Simulation summary

formula	symmetry	method	result
Ca3MgSn2O8	C2/c, #15	HSE	theoretical min. direct gap 3.57 eV
NbAl15C8	P3m1, #156	r²SCAN	magnetic moment per atom 0.00 μB/atom